gaseous ZrClI⁻, anion of: chloroiodozirconium by ωB97M-V//ωB97X-D3(BJ) (remark: a ground state's spin is unsure) → lowest-energy spin multiplicity 2
gaseous Rh(O2CH)2, name: bis(formato)rhodium by ωB97M-V//ωB97X-D3(BJ) → lowest-energy spin multiplicity 2
gaseous WOI3 by ωB97M-V//PBE0-D3(BJ) → ground-state 2S+1 2
gaseous Co(MeCp)(chd), chd: 1,3-cyclohexadiene by ωB97M-V//PBE0-D3(BJ) → spin multiplicity 2S+1 of the electronic ground state 1
gaseous MoOCl2 by ωB97M-V//PBE0-D3(BJ) → ground-state 2S+1 3
gaseous GeMe⁻, anion of: methylgermanium by ωB97M-V//ωB97X-D3(BJ) → lowest-energy spin multiplicity 3
gaseous Mo(CO)5(OH2) by ωB97M-V//PBE0-D3(BJ) → spin multiplicity 2S+1 of the electronic ground state 1
gaseous WOBr2 by ωB97M-V//PBE0-D3(BJ) (remark: a ground state's spin is unsure) → ground-state 2S+1 3
gaseous MoBr⁻, anion of: molybdenum monobromide by ωB97M-V//ωB97X-D3(BJ) → lowest-energy spin multiplicity 7
gaseous PtO2 by ωB97M-V//PBE0-D3(BJ) → ground-state 2S+1 1
gaseous Ru(CO)4(OH2)⁺, cation of: aquatetracarbonylruthenium by ωB97M-V//ωB97X-D3(BJ) → lowest-energy spin multiplicity 2
gaseous SnH2Ph⁺, cation of: dihydrido(phenyl)tin by ωB97M-V//ωB97X-D3(BJ) → lowest-energy spin multiplicity 1
gaseous Ni(EtCp)H⁺, cation of: (ethylcyclopentadienyl)hydridonickel by ωB97M-V//ωB97X-D3(BJ) → lowest-energy spin multiplicity 2
gaseous TiCl2(NEt2)⁺, rearranged, cation of: dichloro(diethylamido)titanium by ωB97M-V//ωB97X-D3(BJ) → lowest-energy spin multiplicity 1
gaseous HfO, name: hafnium monoxide by ωB97M-V//ωB97X-D3(BJ) → lowest-energy spin multiplicity 1
gaseous V(SH)3, name: tris(sulfanyl)vanadium by ωB97M-V//ωB97X-D3(BJ) → lowest-energy spin multiplicity 3
gaseous CoCl2(py)⁻, anion of: dichloro(pyridine)cobalt by ωB97M-V//ωB97X-D3(BJ) → lowest-energy spin multiplicity 3
gaseous ReH2⁺, cation of: rhenium dihydride by ωB97M-V//ωB97X-D3(BJ) → lowest-energy spin multiplicity 5
gaseous ZrI3 by ωB97M-V//PBE0-D3(BJ) → spin multiplicity 2S+1 of the electronic ground state 2
gaseous MoBr2(CO)4⁻, anion of: dibromotetracarbonylmolybdenum by ωB97M-V//ωB97X-D3(BJ) → lowest-energy spin multiplicity 2
gaseous Mo(MeCp), name: (methylcyclopentadienyl)molybdenum by ωB97M-V//ωB97X-D3(BJ) → lowest-energy spin multiplicity 6
gaseous MoCpBr, name: bromo(cyclopentadienyl)molybdenum by ωB97M-V//ωB97X-D3(BJ) → lowest-energy spin multiplicity 3
gaseous ZrHCl, name: chlorohydridozirconium by ωB97M-V//ωB97X-D3(BJ) → lowest-energy spin multiplicity 3
gaseous TaH2F2⁻, anion of: difluorodihydridotantalum by ωB97M-V//ωB97X-D3(BJ) (remark: a ground state's spin is unsure) → lowest-energy spin multiplicity 1
gaseous W(NMe2)5 by ωB97M-V//PBE0-D3(BJ) → spin multiplicity 2S+1 of the electronic ground state 2
gaseous P(NH2)2⁻, anion of: diamidophosphorus by ωB97M-V//ωB97X-D3(BJ) → lowest-energy spin multiplicity 1
gaseous W(CO)5(NMe3) by ωB97M-V//PBE0-D3(BJ) → spin multiplicity 2S+1 of the electronic ground state 1
gaseous RhCl2(NH2)⁻, anion of: amidodichlororhodium by ωB97M-V//ωB97X-D3(BJ) → lowest-energy spin multiplicity 2
gaseous RhCl2(OH)⁻, anion of: dichloro(hydroxo)rhodium by ωB97M-V//ωB97X-D3(BJ) → lowest-energy spin multiplicity 2
gaseous Rh(C2H4)(CO)⁻, anion of: carbonyl(ethylene)rhodium by ωB97M-V//ωB97X-D3(BJ) → lowest-energy spin multiplicity 1
gaseous WOF2⁻, anion of: difluorooxotungsten by ωB97M-V//ωB97X-D3(BJ) → lowest-energy spin multiplicity 2
gaseous RuCl4 by ωB97M-V//PBE0-D3(BJ) (remark: a ground state's spin is unsure) → spin multiplicity 2S+1 of the electronic ground state 1